As vacancy in the interfacial region of pseudomorphic In0.5Ga0.5P on GaAs(001), 7.7 Å into the GaAs from interface 1, at a site bonded to 4 Ga by HISS (remark: one site in one model; the same calculation in HSE06 missed its lab check) => transition level above valence band of GaAs (+3/+1) 0.17 eV, transition level above valence band of GaAs (+1/-1) 0.97 eV
Si-Ge bond breaking by F⁻(aq) in SiGe modeled as a Si(OH)3-Ge(GeH3)3 cluster, 3 further explicit waters, etchant at 1 mol/L, associative path by LC-ωPBE-D3(BJ)/SMD//B3LYP-D4 (remark: this method missed its lab check; the change with temperature is unreliable; ωB97M-V's barriers for Ge and SiGe are far above those from measured etch rates) => log10 of the Eyring rate per bond in s⁻¹ (80 °C, 1 mol/L of etchant) 4.0
clean monoclinic HfO2(-111) surface, N atom (bonded to 3 Si, and to Hf of the surface) of intact adsorbed trisilylamine, coverage 0.76 per nm² by r²SCAN on r²SCAN+rVV10 geometries (remark: at best metastable, as a reacted form is lower) => Bader charge of N (ground state) -2.26 e, Bader charge of N (with the core hole, counting its charge) -1.73 e, adsorbate's gain of Bader electrons with the core hole (which overstates the charge transfer) 0.24
amorphous In-Ga oxide (In:Ga = 3:1), Ga atom (bonded to 5 O at 1.90 to 2.07 Å), defect-free, quenched sample 8 by HSE06 on r²SCAN geometries (remark: such values missed their lab check; a learned potential made the glass) => quadrupole coupling C_Q of ⁷¹Ga -13.0 MHz
rock-salt MgO, point defect Hg_Mg, charge -1, spin 1/2, about Oh symmetry, nucleus: Hg with 6 O at 2.36 Å, part of the defect and with the most spin by r²SCAN on HSE06 geometries => net spin on the atom (in its Voronoi cell) 0.315 electrons
non-crystalline Ga-Zn oxide of metal composition Ga:Zn = 5:1, Ga atom (bonded to 4 O; 2.35 Å from the defect) at an O vacancy holding two H (charge +2; as one H on metal and a hydroxyl; the missing O was bonded to 3 Ga; nearest metals Ga at 1.8 Å, Ga at 1.8 Å, Ga at 2.5 Å, Ga at 3.3 Å and Ga at 3.4 Å) by r2SCAN (remark: such values missed their lab check; a learned potential made the glass) => quadrupole coupling C_Q of ⁷¹Ga 19.4 MHz, field-gradient asymmetry η 0.49
vacancy-compensated Tm-doped Pca2₁ HfO2, Tm on 12.5% of cation sites and vacancies on 3.12% of O sites, stress-free, one quasi-random Hf28Tm4O62 cell, uniform polarization reversal through the tetragonal structure by r2SCAN (remark: not checked against measurements) => switching barrier 41.6 meV per formula unit, energy of the reversed state relative to the start, with the dopants left in place 33.7 meV per formula unit, spontaneous polarization (half the charge switched along c) 37.8 μC/cm²
wurtzite AlN with Y on 33.3% of the cation sites, (0001) film at -2% biaxial strain, one quasi-random Al32Y16N48 cell, lowest unconstrained path found for polarization reversal in 48 formula units by HSE06 on r²SCAN+rVV10 geometries => calculated band gap (at the transition state) 3.96 eV
beta-Ga2O3, (Cl_O–Mg_Ga) defect complex, charge +1, spin 1/2, on the O site with 3 Ga at a mean 1.91 Å and the Ga site with 6 O at a mean 2.00 Å, about C1 symmetry, nucleus: Mg with 5 O at 1.95 to 2.17 Å and 1 Cl at 2.40 Å, part of the defect, 2.17 Å from the atom with the most spin by r²SCAN on HSE06 geometries (remark: the isotropic part lacks core polarization) => isotropic ²⁵Mg hyperfine coupling a 1.79 MHz, axial ²⁵Mg hyperfine coupling b (A∥ = a + 2b) -0.18 MHz
Cu (#225), ordered alloy formed by replacing 1 out of every 16 Cu atoms with La, neutral Cu15La cell of symmetry Im-3m, in tension along [110], other stresses relaxed by r2SCAN => transverse strain (perpendicular to the load and to [001], at 1% tensile strain) 0.2 %, transverse strain (perpendicular to the load and to [001], at 2.5% tensile strain) 0.5 %, transverse strain (perpendicular to the load and to [001], at 3.8% tensile strain) 0.8 %, transverse strain (perpendicular to the load and to [001], at 4.4% tensile strain) 1.0 %, transverse strain (perpendicular to the load and to [001], at 5% tensile strain) 1.1 %, transverse strain (perpendicular to the load and to [001], at 5.6% tensile strain) 1.3 %
amorphous In-Zn oxide (In:Zn = 2:1), In atom (bonded to 5 O and 1 H; to 5 O without the defect; 2.04 Å from the defect) at interstitial H (charge -1; as H on metal; nearest metals Zn at 1.7 Å, In at 2.0 Å, Zn at 2.5 Å, In at 3.1 Å and In at 3.3 Å) by r2SCAN (remark: not checked against measurements; a learned potential made the glass; usually not the lowest form at this charge; includes a lasting rearrangement of the glass; without the cell's charged background, about 0.2 eV higher per unit of positive charge; with the core hole its sign may differ) => initial-state In 1s binding-energy shift (relative to its element's mean in the defect-free film) -0.42 eV, initial-state In 1s binding-energy shift (relative to the same atom without the defect) -0.15 eV
Pd2Si (#189), interstitial Mo (Mo_i) diffusion by r2SCAN => Bader charge of Mo (in the lowest state) 0.61 e, magnetic moment of Mo (in the lowest state) 0 μB, relaxation volume (in the lowest state) 20.1 Å³, shortest Mo-Si distance (in the lowest state) 2.43 Å, shortest Mo-Pd distance (in the lowest state) 2.47 Å
AlN (#186), Al recoil, wurtzite structure, bonded to 4 N, 192-atom cell at 0 K, kicked along [-0.73 1 -0.27 -0.28], 43° from pointing at a bonded neighbour, on a line that passes 1.0 Å from the N atom 3.5 Å ahead by r²SCAN molecular dynamics => farthest excursion of the struck atom (after a recoil of 11.9 eV) 1.58 Å, farthest excursion of the struck atom (after a recoil of 14.3 eV) 1.76 Å, farthest excursion of the struck atom (after a recoil of 17.2 eV) 1.91 Å, farthest excursion of the struck atom (after a recoil of 20.6 eV) 2.05 Å, farthest excursion of the struck atom (after a recoil of 24.8 eV) 2.19 Å, farthest excursion of the struck atom (after a recoil of 29.7 eV) 2.41 Å
the reaction CH3OH* → CH3* + OH* on Mo(321) precovered with 6.3 I per nm², 1.11 nm² cell by rev-vdW-DF2 (remark: a structure isn't fully relaxed; the program warned about an electronic state) => C-O distance in the transition state (breaking bond) 2.26 Å, magnitude of the transition state's imaginary frequency (rigid slab) 173 cm-1, net Bader charge on the adsorbate in the transition state -0.50 e, zero-point correction to the forward barrier -0.17 eV
reaction Rh(MeCp)(chd)* → Rh(chd)* + (MeCp)* on Rh(211) precovered with 7.9 NH per nm², 1.78 nm² cell, chd: 1,3-cyclohexadiene by harmonic transition-state theory on optB88-vdW//rev-vdW-DF2 (remark: the same calculation in rev-vdW-DF2 missed its lab check on clean surfaces' barriers; getting through the layer probably has a higher barrier; may be too fast, as any rise to the separated fragments isn't counted) => log10 of the forward rate constant in s⁻¹ (200 °C) 2.3, log10 of the forward rate constant in s⁻¹ (300 °C) 3.8, log10 of the forward rate constant in s⁻¹ (400 °C) 4.9, log10 of the reaction probability per collision from the gas (300 °C, if the layer doesn't block it) -3.5
4H-SiC (#186), (Be_Si–Ge_Si) defect complex, 4H polytype, charge -2, on the Si site with 4 C at 1.89 to 1.90 Å, atom: Be with 4 C at 1.87 to 1.92 Å, part of the defect by r2SCAN => Bader charge of Be (ground state) 1.65 e
(0001) face of beta-Si3N4 carrying 6.0 NH2 and 6.0 NH groups per square nanometer, etch step (*N)2SiF2 + PF3(g) → (*N)SiF3 + *N(PF2) (PF3 breaking the Si-N back bond; once the site has reacted with 1 HF; the site also has a dative bond to *NH2), 1.50 nm² cell by r²SCAN+rVV10 (remark: other bonds change too) => length of the new Si-F bond in the product 1.71 Å, length of the new N-P bond in the product 1.82 Å
reaction SiIOCH(CH2N(CH3)2)(CH3)* ⟶ dmap* + SiI* on a NiSi(010) slab terminated by Ni and Si (cell axes ordered b < a < c), dmap: 1-dimethylamino-2-propoxide by rev-vdW-DF2 (remark: this method missed its lab check; the saddle has no imaginary mode on a rigid slab) => activation barrier from the adsorbed reactant 0.08 eV
α-PbO2-type TiO2 with 2 Sc and 1 Mo both substituting for Ti per 16 formula units, lowest arrangement found, stress-free, space group P1 by HSE06 on r²SCAN+rVV10 geometries (remark: not checked against measurements; the α-PbO2-type cell's phonons weren't tested) => calculated band gap 3.67 eV
cubic InP (#216), (Sn_In–V_P) defect complex, charge 0 by r2SCAN (remark: such values missed their lab check, which had only other elements; one k-point can split like atoms by about 0.3 eV) => initial-state P 2p binding-energy shift from the perfect crystal (mean over 2 atoms 4.3 Å from the defect's centre, the higher in value of 2 sorts there) 0.23 eV, initial-state In 3d binding-energy shift from the perfect crystal (mean over 2 atoms 4.3 Å from the defect's centre) 0.01 eV, initial-state In 3d binding-energy shift from the perfect crystal (mean over 2 atoms 4.4 Å from the defect's centre) 0.05 eV, initial-state P 2p binding-energy shift from the perfect crystal (one atom 5.1 Å from the defect's centre) 0.21 eV, initial-state P 2p binding-energy shift from the perfect crystal (one atom 5.2 Å from the defect's centre) -0.15 eV, initial-state In 3d binding-energy shift from the perfect crystal (one atom 5.3 Å from the defect's centre) -0.15 eV
tetragonal TiBaO3 (#99), point defect Pd_i by DD-RSH-CAM (remark: the perfect host is probably unstable at 0 K) => distance from the Pd atom to its nearest neighbour, O (charge +4) 1.93 Å, distance from the Pd atom to its nearest neighbour, O (charge +2) 1.99 Å, distance from the Pd atom to its nearest neighbour, O (charge +1) 2.13 Å, distance from the Pd atom to its nearest neighbour, O (charge 0) 2.00 Å
ZrHfO4 (#7), point defect Ta_Hf, polar orthorhombic phase, Hf and Zr in alternate (001) planes, charge 0, spin 1/2, about C1 symmetry, nucleus: Zr with 7 O at 2.04 to 2.26 Å, 3.46 Å from the atom with the most spin by PBEsol on HSE06 geometries (remark: hardly checked against measurements for such a metal; the isotropic part lacks core polarization) => axial ⁹¹Zr hyperfine coupling b (A∥ = a + 2b) -0.62 MHz
N on O's site with added H near the interface of amorphous SiO2 on amorphous InGaZnO4, 1.3 Å into the amorphous InGaZnO4 from interface 1 by r2SCAN (remark: one site in one model; one charge is only metastable; the glass itself may hold the carrier; the passivant doesn't stay bonded at the defect; includes a wider rearrangement of the stack; an unsure charge correction; the same calculation in HSE06 missed its lab check) => transition level above valence band of amorphous InGaZnO4 (+6/+5) 1.56 eV, transition level above valence band of amorphous InGaZnO4 (+5/+4) 1.89 eV, transition level above valence band of amorphous InGaZnO4 (+4/+3) 1.67 eV
initially clean SrO-terminated tetragonal SrTiO3(001) slab with 5.0 HBr per square nanometre adsorbed, reaction HBr(g) → HBr(surface, split or whole), 1.21 nm² cell by HSE06//r²SCAN+rVV10 (remark: not checked against measurements; a rebuilt layer, which a real surface needn't reach) => mean reaction energy (from zero up to this coverage) -2.11 eV, mean reaction energy (from 2.5 per nm² up to this coverage) -1.80 eV
the reaction Ru(C6H6)(chd)* → Ru(chd)* + C6H6* on Ru(0001) precovered with 7.5 CO per nm², 1.59 nm² cell, chd: 1,3-cyclohexadiene by rev-vdW-DF2 (remark: this method missed its lab check on clean surfaces' barriers; the path may rise further; any barrier to entering the layer is left out; only an estimate, as no saddle converged) => energy of the transition state relative to the gas-phase reactant -1.12 eV
vacancy-compensated Cr-doped Hf0.5Zr0.5O2 (monoclinic, P21/c) with 18.8% Cr on cation sites and 4.69% vacancies on O sites, stress-free, one quasi-random Hf13Zr13Cr6O61 cell by r²SCAN+rVV10 (remark: not checked against measurements) => energy relative to the polar Pca21 phase -22.9 meV per formula unit
reaction 2 AlH3(N(CH3)3)(g) + 2 WOCl4(g) → W(s) + WO2Cl2(g) + 2 AlCl3(g) + 2 N(CH3)3(g) + 3 H2(g) by rev-vdW-DF2 (remark: this method missed its lab check, putting depositions too far uphill) => electronic reaction energy -4.09 eV, reaction free energy with each gas at 1 bar (200 °C) -6.77 eV, reaction free energy with each gas at 1 bar (300 °C) -7.28 eV, reaction free energy with each gas at 1 bar (400 °C) -7.80 eV
IrAl3 (#194), freestanding nanowire (growth direction [2-1-10], diameter 0.95 nm), 20 atoms per repeat, as Al15Ir5 by r2SCAN => share of the bulk's bonds lost in the ideal cut (bonds of up to 3.06 Å) 26 %, share of undercoordinated atoms in the ideal cut 75 %
clean α-Al2O3(0001), reaction Al* + 3 HCl(g) + NMe3(g) → Al vacancy holding 3 H + AlCl3(NMe3)(g) at a top Al atom (originally bonded to 3 O), 1.37 nm² cell by HSE06-D3(BJ)//r²SCAN+rVV10 (remark: not checked against measurements) => overall reaction energy per atom removed -3.12 eV
a single Ag adatom on monolayer WS2 by HSE06+D3(BJ)//r²SCAN+rVV10 (remark: the same calculation in r2SCAN+rVV10 missed its lab check on metal adatoms) => adsorption energy from the free atom (negative if bound) -0.714 eV
hexagonal GaN, (B_Ga–In_Ga) defect complex, in its lowest form at each charge by DD-r²SCAN (remark: not checked against measurements) => lowest principal value of the elastic dipole (positive if it expands the crystal) (charge +1, Fermi level at the valence band top) -2.7 eV, middle principal value of the elastic dipole (positive if it expands the crystal) (charge +1, Fermi level at the valence band top) -0.3 eV, highest principal value of the elastic dipole (positive if it expands the crystal) (charge +1, Fermi level at the valence band top) 7.2 eV
gaseous HfCp2, name: bis(cyclopentadienyl)hafnium by G0W0@ωB97X-D3(BJ)//ωB97X-D3(BJ) (remark: not checked against measurements; a ground state's spin is unsure) => binding energy of occupied level 7 (counted from the highest, with levels of like energy grouped) 12.6 eV, binding energy of occupied level 8 (counted from the highest, with levels of like energy grouped) 13.0 eV, binding energy of occupied level 9 (counted from the highest, with levels of like energy grouped) 13.6 eV, binding energy of occupied level 10 (counted from the highest, with levels of like energy grouped) 13.7 eV, binding energy of occupied level 11 (counted from the highest, with levels of like energy grouped) 17.4 eV, binding energy of occupied level 12 (counted from the highest, with levels of like energy grouped) 17.9 eV